Calculated properties

The reaction RuCpEt(CO)2 → C9H9O2Ru* + H* (by C-H scission; RuCpEt(CO)2 = dicarbonyl(cyclopentadienyl)(ethyl)ruthenium) at a full inhibitor layer of butanethiol (bound by BuSH → C4H9S* + ½ H2; 5.7 per nm²), less one molecule per cell, on bare Ru(0001) surface (1.57 nm² cell) was studied in r2SCAN+rVV10 (remark: an unconfirmed saddle), where its QTAIM charge of the reacting C atom at the transition state equals -0.29 e and its QTAIM charge of the reacting H atom at the transition state equals 0.04 e.